Calculated properties

O_N in the TaN(001)–m-HfO2(001)–TaN(001) capacitor stack, electrode site coordinated to 6 Ta, 4.3 Å in from interface 1, density per area 7.5×10¹³ cm⁻² by LAK (remark: one site in one model; includes a wider rearrangement of the stack; only its sign was checked against measurements) => shift in electron barrier height (positive if the EWF increases) -0.02 eV
Cl on O's site in a stack of monoclinic ZrO2(010) between TiN(001) electrodes with 5.5 more O per nm², 2.1 Å from the electrode's outer plane at interface 1, at a site bonded to 1 Ti + 2 Zr, 9.2×10¹³ per cm² by LAK (remark: one site in one model; only its sign was checked against measurements) => shift in electron barrier height (positive if the EWF increases) -0.07 eV
oxygen vacancy in an O-rich Mo(110)/m-HfO2(010)/Mo(110) stack (5.6 additional O per nm²), in m-HfO2, 4.4 Å from the outermost atomic plane of the electrode at interface 1, coordinated by 4 Hf, 9.4×10¹³ cm⁻² by HSE06 (remark: one site in one model; only its sign was checked against measurements) => shift in electron barrier height (positive if the EWF increases) -0.02 eV
interstitial F in a stack of monoclinic HfO2(001) sandwiched between Ti3AlC(001) electrodes, 2.0 angstrom from the electrode's outer atomic plane at interface no. 1, 7.5×10¹³ per square centimetre by LAK (remark: one site in one model; only its sign was checked against measurements) => shift in electron barrier height (positive if the EWF increases) 0.03 eV
interstitial O in a stack of monoclinic HfO2(010) between TiN(001) electrodes with 7.5 extra O per nm², embedded 2.4 Å in the electrode at interface 1, 9.4×10¹³ cm⁻² by HSE06 (remark: one site in one model; the defect moves or rebonds away from this site; includes a wider rearrangement of the stack; only its sign was checked against measurements) => shift in electron barrier height (positive if the EWF increases) 0.02 eV
F substituting for O in an orthorhombic Hf0.5Zr0.5O2 stack between TiN(111) electrodes with 5.6 nm⁻² excess O, mixed Ti/Zr site (3 Ti, 1 Zr), 1.3 Å from the electrode's outermost plane at interface 2, 6.3×10¹³ cm⁻² by HSE06 (remark: one site in one model; run without spin; only its sign was checked against measurements) => shift in electron barrier height (positive if the EWF increases) -0.07 eV
interstitial O in a stack of amorphous HfO2 and amorphous SiO2 between TiN(001) electrodes with 1.7 more O per nm², 3.2 Å inside the electrode from interface 1 (with the amorphous HfO2), 8.6×10¹³ per cm² by PBEsol (remark: one site in one model; only its sign was checked against measurements) => shift in electron barrier height (positive if the EWF increases) -0.03 eV
one La atom replacing Hf in the W(001)/o-Hf0.5Zr0.5O2/W(001) structure, z = 2.4 Å from the electrode's outer plane, interface 1, 6 O coordination, 7.5×10¹³ cm⁻² by r2SCAN (remark: one site in one model; includes another atom's leaving its site; only its sign was checked against measurements) => shift in electron barrier height (positive if the EWF increases) 0.05 eV
vacancy on an O site in a stack of m-HfO2(010) with Pt(111) electrodes on both sides, mixed Hf/Pt site (2 Hf, 1 Pt), 2.1 Å from the electrode's outermost plane at interface 1, 9.4×10¹³ cm⁻² by HSE06 (remark: one site in one model; run without spin; only its sign was checked against measurements) => shift in electron barrier height (positive if the EWF increases) -0.25 eV
Al_N substitution in the TiN(001)/amorphous SiO2/TiN(001) sandwich containing 1.7 extra O per nm², z = 2.0 Å from the electrode's outer plane, interface 1, 5 Ti coordination, 8.6×10¹³ cm⁻² by PBEsol (remark: one site in one model; the defect moves or rebonds away from this site; only its sign was checked against measurements) => shift in electron barrier height (positive if the EWF increases) -0.30 eV
Al on Hf's site in a stack of amorphous HfO2 between W(110) electrodes with 6.2 more O per nm², 3.1 Å from the electrode's outer plane at interface 1, in the amorphous HfO2, at a site bonded to 7 O, 8.8×10¹³ per cm² by LAK (remark: one site in one model; includes a wider rearrangement of the stack; only its sign was checked against measurements) => shift in electron barrier height (positive if the EWF increases) 0.15 eV
interstitial-type O defect in an electrode/dielectric/electrode stack of TaN(001) and amorphous SiO2 with 4.0 more O per square nanometre, embedded 3.3 Å in the electrode at interface 1, 8.0×10¹³ cm⁻² by LAK (remark: one site in one model; only its sign was checked against measurements) => shift in electron barrier height (positive if the EWF increases) -0.39 eV
W on Si's site in a stack of amorphous SiO2 between W(110) electrodes with 1.8 more O per nm², z = 2.2 Å from the electrode's outer plane, interface 1, 4 O coordination, 8.8×10¹³ cm⁻² by PBEsol (remark: one site in one model; the defect moves or rebonds away from this site; includes another atom's leaving its site; includes a wider rearrangement of the stack; another form of the defect shifts it differently; only its sign was checked against measurements) => shift in electron barrier height (positive if the EWF increases) 0.25 eV
interstitial O in a stack of amorphous Al2O3 between Mo(110) electrodes, 3.8 Å from the electrode's outer plane at interface 1, in the amorphous Al2O3, 8.9×10¹³ per cm² by r2SCAN (remark: one site in one model; includes another atom's leaving its site; includes a wider rearrangement of the stack; another form of the defect shifts it differently; only its sign was checked against measurements) => shift in electron barrier height (positive if the EWF increases) -0.05 eV
substitutional Al at the N site in an amorphous Al2O3 stack between TiN(001) electrodes, mixed Al/Ti site (1 Al, 5 Ti), 1.8 Å from the electrode's outermost plane at interface 1, 8.6×10¹³ cm⁻² by HSE06 (remark: one site in one model; the defect moves or rebonds away from this site; includes a wider rearrangement of the stack; only its sign was checked against measurements) => shift in electron barrier height (positive if the EWF increases) -0.32 eV
O vacancy in a sandwich of amorphous Ta2O5 between TiN(001) electrodes, mixed Ta/Ti site (2 Ta, 1 Ti), 2.1 Å from the electrode's outermost plane at interface 2, 8.6×10¹³ cm⁻² by LAK (remark: one site in one model; the oxide holds a little charge at the Fermi level; only its sign was checked against measurements) => shift in electron barrier height (positive if the EWF increases) -0.04 eV